Computed values

Y2BiAs (P4/mmm, tetragonal) was studied in LDA (remark: doubtful: it includes the strain energy of another functional's geometry), where its energy of mixing from YAs and YBi in the Fm-3m structure equals 91.28 meV/atom.